DFT results

| formula | space group | method | result |
|---|---|---|---|
| NaLa2RhO6 | P21/c | r2SCAN | n(O 2p) per atom summed over filled states 4.8; O 2p-band center vs. VBM (occupied states) -2.67 eV |
| orthorhombic Rb8As2Se | Immm | r2SCAN+rVV10 | n(Rb 4p) per atom summed over filled states 6.0; Rb 4p-band center vs. VBM (occupied states) -12.49 eV; n(As 4s) per atom summed over filled states 1.8; As 4s-band center vs. VBM (occupied states) -8.41 eV; n(As 4p) per atom summed over filled states 4.8; As 4p-band center vs. VBM (occupied states) -0.37 eV |
| ScMo2Fe9 | R-3m | r2SCAN | n(Sc 3d) per atom summed over filled states 1.9; centroid of the occupied Sc 3d PDOS (E_F = 0) -2.03 eV; n(Mo 4d) per atom summed over filled states 5.3; centroid of the occupied Mo 4d PDOS (E_F = 0) -2.34 eV; n(Fe 3d) per atom summed over filled states 6.8; centroid of the occupied Fe 3d PDOS (E_F = 0) -2.49 eV |
| monoclinic NbOIBrCl | C2 | r2SCAN+rVV10 | n(Br 4p) per atom summed over filled states 5.2; Br 4p-band center vs. VBM (occupied states) -2.15 eV; n(Cl 3p) per atom summed over filled states 5.4; Cl 3p-band center vs. VBM (occupied states) -3.04 eV |
| monoclinic LiTl3Pu2S6 | C2/m | r2SCAN+rVV10 | n(S 3p) per atom summed over filled states 4.5; S 3p-band center vs. VBM (occupied states) -2.11 eV |
| triclinic C12H8F3N3O | P-1 | r2SCAN+rVV10 | n(C 2p) per atom summed over filled states 2.5; C 2p-band center vs. VBM (occupied states) -5.28 eV; n(H 1s) per atom summed over filled states 0.7; H 1s-band center vs. VBM (occupied states) -6.04 eV; n(O 2p) per atom summed over filled states 4.6; O 2p-band center vs. VBM (occupied states) -3.19 eV |
| Ta6C5 | P3112 | r2SCAN | n(Ta 5d) per atom summed over filled states 3.8; n(C 2p) per atom summed over filled states 3.3; centroid of the occupied C 2p PDOS (E_F = 0) -5.29 eV |
| triclinic CsPb2HgBr8 | P-1 | r2SCAN+rVV10 | n(Cs 5p) per atom summed over filled states 6.0; centroid of the occupied Cs 5p PDOS (E_F = 0) -7.21 eV; n(Pb 6s) per atom summed over filled states 2.0; centroid of the occupied Pb 6s PDOS (E_F = 0) -7.16 eV; n(Pb 6p) per atom summed over filled states 1.4; n(Hg 5d) per atom summed over filled states 10 |
| orthorhombic AgSc(SeO3)2 | Pnma | r2SCAN | n(O 2p) per atom summed over filled states 4.9; O 2p-band center vs. VBM (occupied states) -2.89 eV |
| rhombohedral La7SbBr12 | R-3 | r2SCAN+rVV10 | n(La 5d) per atom summed over filled states 1.9; centroid of the occupied La 5d PDOS (E_F = 0) -3.29 eV; n(La 4f) per atom summed over filled states 0.2; centroid of the occupied La 4f PDOS (E_F = 0) -2.95 eV; n(Sb 5s) per atom summed over filled states 1.3; centroid of the occupied Sb 5s PDOS (E_F = 0) -9.49 eV |
| orthorhombic Ba2LaAlSe5 | Cmc21 | r2SCAN+rVV10 | n(Se 4p) per atom summed over filled states 5.0; Se 4p-band center vs. VBM (occupied states) -1.44 eV |
| tetragonal Gd10S19 | P42/n | r2SCAN | n(Gd 5d) per atom summed over filled states 1.8; n(Gd 4f) per atom summed over filled states 7.1; Gd 4f-band center vs. VBM (occupied states) -4.93 eV; n(S 3p) per atom summed over filled states 4.5; S 3p-band center vs. VBM (occupied states) -2.89 eV |
| orthorhombic DyNiGe3 | Cmmm | r2SCAN | n(Dy 5d) per atom summed over filled states 2.3; centroid of the occupied Dy 5d PDOS (E_F = 0) -2.96 eV; n(Ni 3d) per atom summed over filled states 8.9; centroid of the occupied Ni 3d PDOS (E_F = 0) -2.61 eV; n(Ge 4s) per atom summed over filled states 1.4; centroid of the occupied Ge 4s PDOS (E_F = 0) -9.21 eV |
| Ba3Au2Al7 | R-3m | r2SCAN | n(Ba 5p) per atom summed over filled states 5.9; centroid of the occupied Ba 5p PDOS (E_F = 0) -13.45 eV; n(Au 5d) per atom summed over filled states 9.6; centroid of the occupied Au 5d PDOS (E_F = 0) -5.27 eV; n(Al 3p) per atom summed over filled states 2.5; centroid of the occupied Al 3p PDOS (E_F = 0) -2.62 eV |
| orthorhombic C7H6Cl3NO3 | P212121 | r2SCAN+rVV10 | n(N 2p) per atom summed over filled states 3.4; N 2p-band center vs. VBM (occupied states) -4.50 eV; n(Cl 3p) per atom summed over filled states 5.0; Cl 3p-band center vs. VBM (occupied states) -2.79 eV |
| tetragonal BaPdAuGe2 | P4/nmm | r2SCAN | n(Ge 4s) per atom summed over filled states 1.6; centroid of the occupied Ge 4s PDOS (E_F = 0) -8.33 eV; n(Ge 4p) per atom summed over filled states 3.1; centroid of the occupied Ge 4p PDOS (E_F = 0) -2.75 eV |
| monoclinic Tl4CeSe4 | C2/m | r2SCAN+rVV10 | n(Se 4p) per atom summed over filled states 4.4; Se 4p-band center vs. VBM (occupied states) -1.84 eV |
| monoclinic Zn3Al | C2/m | r2SCAN | n(Zn 3d) per atom summed over filled states 10; centroid of the occupied Zn 3d PDOS (E_F = 0) -7.92 eV; n(Al 3p) per atom summed over filled states 3.1; centroid of the occupied Al 3p PDOS (E_F = 0) -4.40 eV |
| orthorhombic Rb2KMnO4 | Imm2 | r2SCAN+U | n(O 2p) per atom summed over filled states 5.0; O 2p-band center vs. VBM (occupied states) -2.80 eV |
| orthorhombic La2ZnP | Cmcm | r2SCAN+rVV10 | n(La 5d) per atom summed over filled states 2.2; centroid of the occupied La 5d PDOS (E_F = 0) -1.85 eV; n(La 4f) per atom summed over filled states 0.1; centroid of the occupied La 4f PDOS (E_F = 0) -1.60 eV; n(Zn 3d) per atom summed over filled states 9.9; centroid of the occupied Zn 3d PDOS (E_F = 0) -7.12 eV |
| triclinic C19H7BF10O | P-1 | r2SCAN+rVV10 | n(O 2p) per atom summed over filled states 4.4; O 2p-band center vs. VBM (occupied states) -4.30 eV; n(F 2p) per atom summed over filled states 5.2; F 2p-band center vs. VBM (occupied states) -6.24 eV |
| trigonal Mo2TeSe2S | P3m1 | r2SCAN+rVV10 | n(Se 4p) per atom summed over filled states 4.2; centroid of the occupied Se 4p PDOS (E_F = 0) -3.83 eV; n(S 3p) per atom summed over filled states 4.3; centroid of the occupied S 3p PDOS (E_F = 0) -4.37 eV |
| Na3UV2S6 | C2/m | r2SCAN | n(U 6d) per atom summed over filled states 2.6; n(U 5f) per atom summed over filled states 2.9; U 5f-band center vs. VBM (occupied states) -1.40 eV; n(V 3d) per atom summed over filled states 3.7; V 3d-band center vs. VBM (occupied states) -1.43 eV; n(S 3p) per atom summed over filled states 4.8 |
| BaAu2ZnSn | I-4m2 | r2SCAN | n(Sn 5s) per atom summed over filled states 1.7; centroid of the occupied Sn 5s PDOS (E_F = 0) -7.38 eV; n(Sn 5p) per atom summed over filled states 3.4; centroid of the occupied Sn 5p PDOS (E_F = 0) -2.90 eV |